Simulation summary

Cl8TiZr [No. 3] was studied in PET-OMAD-S+D3(BJ) (machine-learned potential) (remark: without LO-TO splitting), where its maximum zone-center phonon frequency (no LO-TO splitting) equals 446 cm^-1. Within PBE, ErGa8Nd2Ni3 [No. 71] is found to have a formation energy per atom of -0.55 eV/atom. CaMgAsI [Pmm2] (+2% biaxial strain in the (001) plane) was studied in PET-OMat-S+D3(BJ) (machine-learned potential), where its ΔE vs. the undeformed cell equals 2.451 meV atom⁻¹ and its mean biaxial stress (tension positive) equals 0.557 GPa. BiO3Sc [No. 161] was studied in LDA, where its calculated min. direct gap equals 3.156 eV. AuO6ScTi2 [No. 121] was studied in r2SCAN, where its mass density equals 6.595 g/cm³, its average nearest-neighbor distance equals 2.040 Å, its cell length a equals 5.285 Å, its length of lattice vector c equals 7.818 Å and its ⟨dNN⟩ (Au site, 8-fold coordination) equals 2.603 Å. Within vdW-DF-cx, barium iron tantalate [No. 123] (ε_biax = -1% in the (001) plane) (remark: not the ground state) is found to have a net magnetization of 0.41 Bohr magnetons per atom. Within PBEsol, O6Pb2TiZr [No. 124] is found to have a calculated band gap of 2.06 eV. FeMgO3 [No. 148] (ε_biax = +2% in the (0001) plane) was studied in PBEsol (remark: doubtful: the average over energy may be far from the value at the Fermi level itself, and can even change the other way), where its density of states within about 0.2 eV of the Fermi energy equals 0.589 states/eV per atom. Within PET-OMAD-S (machine-learned potential), WMoGe2Si2 [Cm] is found to have a formation energy per atom of -0.31 eV/atom. EuPbS2 [R-3m] was studied in PBE, where its largest local spin magnetic moment μ_spin equals 6.768 μ_B. lithium niobate-type zinc metagermanate was studied in HSE06@PBE, where its calculated min. direct gap equals 3.490 eV. ClNi2P [No. 115] (ε_biax = +0.8% in the (110) plane) was studied in PBE, where its V/N equals 16.0 Å³ per atom.